1. Si dangling bond (backed by three C) with N in place of the Si near the interface of SiO2 on the polar faces of 4H-SiC (model 3), depth 0.7 Å in the 4H-SiC, SiO2 on Si-face (0001), interface 1: HSE (remark: one site in one model; not checked against measurements) passivation reaction energy (negative if exothermic) exchanging atoms with N2 molecules and Si (Fermi level at mid-gap of 4H-SiC) 3.02 eV
2. hexafluorobutadiene adsorbed on 4H-SiC(0001), with one H on each top Si atom, coverage 1.02 per nm², intact: r2SCAN+rVV10 (remark: not checked against measurements) adsorption energy (negative if bound) -0.35 eV
3. aniline adsorbed on fluorinated α-Al2O3(0001), with 5.1 terminal F and 5.1 bridging F per nm², coverage 0.73 per nm², intact: r2SCAN+rVV10 deformation energy of the surface 1.18 eV, deformation energy of the adsorbate 0.29 eV, interaction energy of the deformed adsorbate and surface -3.03 eV, nonlocal dispersion term of the adsorption energy -0.38 eV
4. amorphous ternary oxide containing indium and gallium in a mole ratio of 3 to 1, Ga atom (bonded to 4 O at 1.82 to 1.86 Å), no defects, quench #8: r²SCAN (remark: such values missed their lab check; a learned potential made the glass; the sign means little, as η is near 1) quadrupole coupling C_Q of ⁷¹Ga 9.9 MHz, field-gradient asymmetry η 0.91
5. single Co adatom on Ta(110) with Ge in a quarter of its top layer: r2SCAN+rVV10 (remark: not checked against measurements; the adatom is metastable, as it's lower once it enters or rearranges the surface; it may sink or react before it hops; the clean slab's structure differs between functionals; the added element's arrangement is assumed) barrier for exchange with a surface atom 0.489 eV
6. OH-terminated amorphous SiO2 (4.1 OH nm⁻²), band of the Si-O stretch of OH bonded to Si (mixed with the motion of the slab's own bonds; one mode per cell) at the reacting site after the step O-H* + O-Hf(NEtMe)3* → (O)2Hf(NEtMe)2* + HNEtMe (earlier: Hf(NEtMe)4 binds at O-H and loses NEtMe as HNEtMe), 1.5 nm² supercell: r2SCAN+rVV10 (remark: such values missed their lab check in r2SCAN+rVV10; one small patch, and a learned potential made the glass; the product may have lower forms; less sure, as it couples to atoms that were held) harmonic wavenumber 914 cm-1, harmonic wavenumber with D in place of H 919 cm-1
7. ZrSiO4 with an amorphous structure, one triplet O2 molecule: r2SCAN on r2SCAN+rVV10 geometries (remark: not checked against measurements; a learned potential made the glass; the search can miss sites where the gas takes an electron or reacts) solution energy at the lowest site (from the free gas, negative if bound, median over 5 cells) 0.32 eV
8. amorphous In-Zn oxide (In:Zn = 2:1), Zn atom (bonded to 4 O; 3.61 Å from the defect) at interstitial H (charge -1; as H on metal; nearest metals Zn at 1.8 Å, In at 1.9 Å, Zn at 2.3 Å, Zn at 2.9 Å and In at 3.5 Å): r²SCAN (remark: such values missed their lab check; a learned potential made the glass; usually not the lowest form at this charge; the sign means little, as η is near 1) quadrupole coupling C_Q of ⁶⁷Zn -20.4 MHz, field-gradient asymmetry η 0.99
9. pre-reaction complex of the gas-phase ligand exchange RhCl(PF3)2 + Al(C2H5)3 → Rh(C2H5)(PF3)2 + Al(C2H5)2Cl, spin-zero state: r2SCAN-D4//ωB97X-D3(BJ) (remark: not checked against measurements) enthalpy at 298 K relative to the separated reactants -151.1 kJ/mol
10. amorphous In-Ga-Zn oxide (In:Ga:Zn = 3:2:1), O atom (bonded to 2 In and 1 Ga; 3.25 Å from the defect) at an O vacancy (charge 0; the missing O was bonded to 1 In and 2 Ga; nearest metals In at 1.7 Å, Ga at 1.8 Å, Ga at 2.6 Å, Ga at 3.1 Å and In at 3.8 Å): LAK on r2SCAN geometries (remark: such values missed their lab check; a learned potential made the glass) quadrupole coupling C_Q of ¹⁷O 4.40 MHz
11. wurtzite AlN [P63mc], O on N's site next to O on N's site, charge +1, spin 1/2, about Cs symmetry, nucleus: N with 4 Al at 1.88 Å, 3.59 Å from the atom with the most spin: PBEsol on HSE06 geometries (remark: this charge is never the stable one) isotropic ¹⁴N hyperfine coupling a 35.8 MHz, axial ¹⁴N hyperfine coupling b (A∥ = a + 2b) 2.70 MHz, quadrupole coupling eQVzz/h of ¹⁴N 0.17 MHz, net spin on the atom (in its Voronoi cell) 0.070 electrons
12. amorphous InGaZnO_x (In/Ga/Zn molar ratio 1/3/2), Zn atom (bonded to 4 O at 1.94 to 2.06 Å), no defects, quench #8: r²SCAN (remark: such values missed their lab check; a learned potential made the glass) quadrupole coupling C_Q of ⁶⁷Zn -18.5 MHz, field-gradient asymmetry η 0.83
13. the reaction Si3H8* → SiH3SiHSiH3* + H* on Si-terminated NbSi2(10-12) precovered with 13.7 Si per nm², 1.53 nm² cell: harmonic transition-state theory on r2SCAN+rVV10//rev-vdW-DF2 (remark: the same calculation in rev-vdW-DF2 missed its lab check on clean surfaces' barriers; the layer has a lower arrangement that the search missed) log10 of the forward rate constant in s⁻¹ (200 °C) 6.7, log10 of the forward rate constant in s⁻¹ (300 °C) 7.6, log10 of the forward rate constant in s⁻¹ (400 °C) 8.2, log10 of the backward rate constant in s⁻¹ (300 °C, per site at unit coverages) -1.9, log10 of the reaction probability per collision from the gas (300 °C) -4.2
14. reaction SiCl4* → SiCl3* + Cl* on Si-terminated MnP-type RhSi(011) (axes b < a < c) precovered with 10.1 F per nm², 1.58 nm² surface supercell: harmonic transition-state theory on r2SCAN+rVV10//rev-vdW-DF2 (remark: the same calculation in rev-vdW-DF2 missed its lab check on clean surfaces' barriers; the layer has a lower arrangement that the search missed; the saddle has no imaginary mode on a rigid slab; the surface itself rearranges; counts from the reactant's rearranged layer; the top may be too high, as its layer is in a higher form than the reactant's; may include a further rebuilding of the surface; the saddle is mainly another motion than the bond's breaking; may be too fast, as any rise to the separated fragments isn't counted) log10 of the reaction probability per collision from the gas (300 °C, if the layer doesn't block it) -19.2
15. ZrO2 on Si(001) with an interfacial SiO2 layer, Zr atom (bonded to 5 O at 1.98 to 2.20 Å; 8.6 Å from the defect's centre; 0.7 Å into the amorphous SiO2 from the SiO2/ZrO2 interface nearest the channel's upper face) at interstitial H (charge +1; 0.9 Å into the Si from the Si/SiO2 interface at the channel's upper face) in a stack: r2SCAN ΔSCF on HSE06 geometries (remark: atoms' shifts narrowly missed their lab check; one small model of the interface; a final state kept from drawing electrons into an empty level; without the defect, a final state kept from drawing electrons into an empty level) core-level Zr 3d binding-energy shift (relative to the same atom without the defect) 0.06 eV
16. monoclinic HfO2(001) after fluorination, with 7.6 F atoms/nm² in bridge sites, F atom (in C5HF6O2; bonded to C; F-C 1.33 Å; one of 3 alike) of reacted hexafluoroacetylacetone (enol) (split into C5HF6O2 (on Hf) and H (on O)), surface concentration Γ = 0.95 nm⁻²: r2SCAN on r2SCAN+rVV10 geometries (remark: one of several forms of this termination; the surface is metastable, as it has a lower form; other products may be lower) Bader charge of F (ground state) -0.65 e, Bader charge of F (with the core hole, counting its charge) 0.08 e, adsorbate's gain of Bader electrons with the core hole (which overstates the charge transfer) 0.09, range of the initial-state F 1s shifts over the like atoms (highest less lowest) 0.10 eV
17. OH-terminated m-ZrO2(001) (7.5 bridging OH nm⁻²), O atom (in C5H7O2; bonded to C, and to Zr of the surface) of reacted acetylacetone (enol) (split into C5H7O2 (on Zr) and H (on O)), surface concentration Γ = 0.93 nm⁻²: r2SCAN ΔSCF on r2SCAN+rVV10 geometries (remark: its lab check passed, but had no case like this; other products may be lower) core-level O 1s binding energy (from the vacuum level of the adsorbate-free surface, calibrated to one measured line) 536.26 eV, core-level O 1s binding-energy shift (relative to the substrate's own line) 1.24 eV, initial-state part of the O 1s shift (relative to the substrate's own line) 0.38 eV, final-state (screening) part of the O 1s shift (relative to the substrate's own line) 0.86 eV
18. stibnite Sb2S3 [Pnma], Ta on Sb's site, on the 4c site with 5 S neighbours at a mean 2.70 Å, with the pure elements as reservoirs: HSE (remark: a lower state may be missing; a hybrid suits this metal reservoir poorly; not checked against measurements) formation energy with Fermi level in mid gap -1.94 eV, most stable charge with Fermi level in mid gap 2 e, formation energy with Fermi level at valence band top (charge +2) -3.78 eV, formation energy with Fermi level at valence band top (charge +1) -2.44 eV, formation energy with Fermi level at valence band top (charge -1) 0.54 eV, formation energy with Fermi level at valence band top (charge -2) 2.19 eV
19. hydroxylated wurtzite ZnO(0001), with 5.6 bridging OH per nm², surface O atom (bonded to H and Zn, and to Si of the adsorbate; donating an H bond to O; 0.6 Å above the adsorbate-free surface's top heavy atom) beside intact adsorbed SiH2I2, coverage 0.92 per nm²: PBEsol ΔSCF on r2SCAN+rVV10 geometries (remark: its lab check passed, but had no case like this; the slab has an unscreened polarization field; the slab's own field lowers the top's lines by roughly 0.2 eV against the substrate's; at best metastable, as a reacted form is lower; a bond of the surface opens) core-level O 1s binding energy (from the vacuum level of the adsorbate-free surface, calibrated to one measured line) 534.85 eV, core-level O 1s binding-energy shift (relative to the substrate's own line) 1.32 eV
20. the reaction SiH3CH3* → CH3* + SiH3* on Co/Si-terminated CoSi(100) precovered with 20.5 Co per nm², 1.17 nm² cell: harmonic transition-state theory on RPBE//rev-vdW-DF2 (remark: an adsorbed state may be short-lived; the path may rise further; only an estimate, as no saddle converged; further bonds break past the saddle) log10 of the backward rate constant in s⁻¹ (300 °C, per site at unit coverages) 7.0
21. detachment of CF3C(O)CC(CF3)O from the Rh adatom of Rh(CF3C(O)CC(CF3)O)* on Rh(100), with CF3C(O)CC(CF3)O remaining on the surface: rev-vdW-DF2 (remark: this method missed its lab check; a bond is so stretched that an adsorbate may be little more than its pieces; a ligand is bound by another atom than usual) activation barrier from the adsorbed reactant 0.71 eV
22. Al [Fm-3m], adsorbed atomic Cl on the (111) surface, unreconstructed vicinal (332) surface, close-packed B-type steps (triangular microfacet), terrace width 13.1 Å, one Cl atom per 8.5 Å of step length: RPBE on rescaled PBEsol geometries (remark: the same calculation in r2SCAN+rVV10 missed its lab check) binding energy to the step (from its best terrace site to its best step site, positive if it gathers at steps) 0.36 eV, change in the step energy per length (on moving the Cl from the terrace to the step) -42 meV/Å, log10 of the ratio of its best step site's occupancy to its best terrace site's (dilute Boltzmann estimate at 25 °C) 6.1, log10 of the ratio of its best step site's occupancy to its best terrace site's (dilute Boltzmann estimate at 200 °C) 3.8, log10 of the ratio of its best step site's occupancy to its best terrace site's (dilute Boltzmann estimate at 400 °C) 2.7
23. rupture of the Si–N linkage upon OH⁻ attack on Si(OH)3–NHSiH3 (a molecular model of silicon nitride) in aqueous media, 4 extra explicit H2O, [etchant] = 1 M, associative pathway: LC-ωPBE-D3(BJ)/SMD//B3LYP-D4 (remark: this method missed its lab check; the change with temperature is unreliable; ωB97M-V's Si-N barriers are far below those from measured etch rates) log10 of the Eyring rate per bond in s⁻¹ (80 °C, 1 mol/L of etchant) 3.4
24. Ge, substitutional W dopant (W_Ge), at the measured lattice, charge -1, spin 1/2, about D2d symmetry, nucleus: Ge with 4 Ge at 2.45 Å, 8.01 Å from the atom with the most spin, mean of 4 alike: r2SCAN on HSE06 geometries (remark: the isotropic part lacks core polarization) isotropic ⁷³Ge hyperfine coupling a -1.10 MHz, axial ⁷³Ge hyperfine coupling b (A∥ = a + 2b) -0.11 MHz
25. rhombohedral LaAlO3, Cu interstitial (Cu_i): DD-RSH-CAM (remark: a lower state may be missing; this method missed its lab check on levels) zero phonon line (hole capture at charge +1) 3.52 eV, relaxation energy (hole capture at charge +1) 1.41 eV, mean phonon energy (hole capture at charge +1) 70 meV, classical barrier to nonradiative capture (hole capture at charge +1) 0.79 eV, emission peak if radiative (hole capture at charge +1) 2.11 eV, emission width at 300 K (hole capture at charge +1) 0.79 eV
26. a-HfO2 on a-InGa3Zn2O8, Ga atom (bonded to 4 O at 1.84 to 1.87 Å; 2.4 Å from the defect's centre; 2.3 Å into the amorphous InGa3Zn2O8 from the interface) at an O vacancy with added H (charge +3; 4.2 Å into the amorphous InGa3Zn2O8 from the interface) in a stack: r2SCAN ΔSCF on HSE06 geometries (remark: atoms' shifts narrowly missed their lab check; one small model of the interface; includes a wider rearrangement of the stack; atoms move off their sites; the passivant doesn't stay bonded at the defect) core-level Ga 2p binding-energy shift (relative to the same atom without the defect) 1.01 eV
27. adsorbed SiH2Cl2 on the Si-terminated CoSi2(111) slab with a preadsorbed iPr-amd coverage of 1.3 nm⁻², 1.49 nm² cell, iPr-amd: N,N'-diisopropylacetamidinate: RPBE//rev-vdW-DF2 (remark: the same calculation in rev-vdW-DF2 missed its lab check on clean surfaces; the clean surface's cell may differ in width) change in adsorption energy from the clean surface (positive if weaker) 0.07 eV
28. protonolysis reaction SiH3N(CH3)2(g) + HBr(g) → SiH2BrN(CH3)2(g) + H2(g): transition-state theory with Eckart tunneling on ωB97M-V//ωB97X-D3(BJ) (remark: this method missed its lab check on rates) log10 of the rate constant in cm³ molecule⁻¹ s⁻¹ (100 °C, high-pressure limit) -28.4, log10 of the rate constant in cm³ molecule⁻¹ s⁻¹ (200 °C, high-pressure limit) -25.3, log10 of the rate constant in cm³ molecule⁻¹ s⁻¹ (300 °C, high-pressure limit) -23.2, log10 of the rate constant in cm³ molecule⁻¹ s⁻¹ (400 °C, high-pressure limit) -21.7
29. amorphous GeO2, one HF molecule, at one cell's bottleneck, in a ring of 11 Ge and 11 O atoms, centred 2.02 Å from the nearest atom of the undisturbed glass, closest contact H to O 1.41 Å: r2SCAN on r2SCAN+rVV10 geometries (remark: not checked against measurements; a learned potential made the glass) barrier to permeation (highest point of the easiest path through the glass, relative to the free gas) 0.37 eV, barrier to diffusion (highest point of the easiest path through the glass, relative to the lowest site) 0.84 eV
30. hydroxylated hexagonal La2O3(0001), with 10.0 OH per nm², reaction O-H* + O-Ti(NMe2)3* → (O)2Ti(NMe2)2* + HNMe2 (later ligand exchange; following O-H* + Ti(NMe2)4 → O-Ti(NMe2)3* + HNMe2; the grafted Ti is bonded to one O and one OH of the surface), 1.20 nm² cell: rev-vdW-DF2//r2SCAN+rVV10 (remark: not checked against measurements; other bonds change too) reaction energy (to the separated products) -0.07 eV
31. Ni3Si as a non-crystalline solid, melt-quenched, collinear FM starting moments, without lattice vibrations: LDA + Kubo-Greenwood on PBEsol geometries (remark: the same calculation in PBEsol missed its lab check on glasses; one sample is partly crystalline; a learned potential made the glass) residual resistivity of one spin channel alone (spin parallel to the starting moments) 180 μΩ cm, residual resistivity of one spin channel alone (spin antiparallel to the starting moments) 180 μΩ cm
32. clean Ru(0001), band of the antisymmetric C-H stretch of CH3 bonded to three Ru (2 modes per cell) at the reacting site after the step SiMe3* → SiMe2* + Me* (earlier: SiMe3(NMe2) dissociates at its bond to NMe2), 1.0 nm² supercell: r2SCAN+rVV10 (remark: the product may have lower forms) mean length of the stretching bonds 1.115 Å, Cartesian force constant between the bond's two atoms (along the bond) 25.0 eV/Å²